Computed values

formula	system	functional	remark	result
S substituting for Si at the Σ3 (112)[1-10] symmetric tilt boundary in fluorite CoSi2	most stable solute configuration, Γ = 1/1.04 atoms/nm²	r2SCAN meta-GGA	-	nearest Co neighbor distance of the S solute 2.18 Å; nearest Si neighbor distance of the S solute 2.33 Å; Bader charge of the S solute -0.82 e; S solute Voronoi volume 14.4 Å^3
S substituting for Si at the coincidence interface of B20 CoSi(001) with Ru(0001)	most stable site, one solute atom per 0.96 nm², matched at 5:15 surface cells, rotated by 11.6°, Ru strained by 2.5% and -1.4%	r2SCAN meta-GGA	an idealized interface, with no sites tried inside the Ru; the host has moments that may be an artifact; the interface was relaxed in a higher electronic state	nearest Co neighbor distance of the S solute 2.19 Å; nearest Ru neighbor distance of the S solute 2.26 Å; nearest Si neighbor distance of the S solute 2.70 Å; Bader charge of the S solute -0.67 e; S solute Voronoi volume 11.1 Å^3